Simulation summary

single C atom adsorbed on Fe(100) by RPBE => distance to the nearest Fe atom (at the easiest hop's saddle) 1.81 Å, height above the clean surface's outermost atom (at the easiest hop's saddle) 0.03 Å, Bader charge (at the easiest hop's saddle) -1.02 e, magnitude of its Hirshfeld spin moment (at the easiest hop's saddle) 0.13 μB